First-principles data

Q: What does rev-vdW-DF2//r²SCAN+rVV10 give for the reaction Hf(OiPr)4 → C12H27HfO4* + H* (by C-H scission; Hf(OiPr)4 = tetraisopropoxohafnium) on clean C54-TiSi2(001) (lateral cell area: 1.57 nm²) (remark: not checked against measurements; the slab has a lower form)?
A: The energy change of reaction from isolated reactants to adsorbed products is -2.96 eV.

Task: estimate the r²SCAN+rVV10 result for the band of the antisymmetric Si-N stretch of N bonded to two C and two Si (mixed with the skeletal bend at Si bonded to N and three O; motion of the slab's own bonds; one mode per cell) at the reacting site after the step Hf(NEtMe)4 → Hf(NEtMe)3* + NEtMe* on bare α-quartz SiO2(0001), closed by siloxane bridges (lateral cell size 1.4 nm²) (remark: such values missed their lab check in r2SCAN+rVV10; the product may have lower forms; less sure, as it couples to atoms that were held).
Answer: harmonic vibrational wavenumber ν̃ 723 cm-1 and harmonic freq. (deuterated, H → D) 680 cm-1

Q: What does r²SCAN on r²SCAN+rVV10 geometries give for a surface O atom (bonded to 3 In; 1.4 Å below the surface's top heavy atom; one of 3 alike) of fluorinated bixbyite In2O3(111), with 10.1 F per nm² (remark: one of several forms of this termination)?
A: The ground-state q_Bader(O) is -1.21 e, the Bader charge on core-ionised O, counting the hole's positive charge is -0.76 e and the spread of initial-state O 1s binding-energy shifts over like sites (maximum minus minimum) is 0.53 eV.

Task: estimate the r²SCAN+rVV10 result for O-deficient orthorhombic Pca2_1 Hf0.25Zr0.75O2 with uncompensated vacancies on 4.69% of the O sites (zero pressure, single Zr24Hf8O61 SQS realization, uniform (no nucleation or domain walls) switching through the tetragonal phase) (remark: not checked against measurements).
Answer: energy barrier to polarisation reversal, ΔEb 51.5 meV per formula unit, energy of the polarization-reversed state with respect to the starting state, for a fixed dopant arrangement 0.5 meV per formula unit and half of the polarisation reversal 2P_s along the c-axis 56.7 μC/cm²

Task: estimate the HSE06 result for the H-F pair (H_i–F_O) in monoclinic HfO2 (P2_1/c) (O site type: 4 × Hf at mean 2.20 Å, spin polarization 1 μB at q = -1 and 0 μB at q = -2, metastable minimum used for q = -1) (remark: it has rearranged away from the named sites; one charge is never the lowest (negative U); such values missed their lab check).
Answer: E(q = -1, Req of q = -2) − E(q = -1, Req of q = -1) 0.97 eV, HR factor, q = -1, starting at the q = -2 geometry 30, 1D effective phonon energy ħΩ, charge -1, -1/-2 CCD 25 meV, E(q = -2, Req of q = -1) − E(q = -2, Req of q = -2) 0.83 eV, HR factor, q = -2, starting at the q = -1 geometry 24 and 1D effective phonon energy ħΩ, charge -2, -1/-2 CCD 26 meV

Q: What does ωB97M-V//ωB97X-D3(BJ) give for the gas-phase dissociation AcOtBu⁻ (in loosely held pieces) → (CH3)3COCO + CH3⁻ (parent molecule: tert-butyl acetate) (remark: not checked against measurements; the ion is at best metastable)?
A: The dissociation energy at 0 K is 3.70 eV.

Task: estimate the r²SCAN+rVV10 result for wurtzite Al0.83Sc0.17N with Lu on 2.08% of the cation sites (stress-free, one quasi-random Al39Sc8LuN48 cell, single domain) (remark: not checked against measurements).
Answer: piezoelectric stress constant e33 1.95 C m⁻², piezoelectric stress constant e31 -0.68 C m⁻², piezoelectric stress constant e15 -0.30 C m⁻² and effective e31 of a clamped film -1.56 C m⁻²

Task: estimate the ωB97M-V/SMD//B3LYP-D4 result for the nucleophilic cleavage of the Si–Si bond by HO2⁻(aq) (O–O intact) in the silicon model cluster SiH(SiH3)2-SiH3 (3 added explicit waters, c(etchant) = 1 mol/L, along the associative path) (remark: this method missed its lab check).
Answer: relative Gibbs energy of the pre-reactive complex (25 °C, separated reactants as zero) 23.8 kJ/mol, free energy of the Si–O bond-forming transition state TS1 relative to the isolated reactants at 25 °C 33.5 kJ/mol, ΔG of the adduct intermediate with respect to the separate reactants at 25 °C 24.5 kJ/mol, G_rel(TS2) for Si-Si scission and H transfer (T = 25 °C, isolated reactants = 0) 83.5 kJ/mol and Gibbs free energy change from the separated reactants to the product complex at 25 °C -40.1 kJ/mol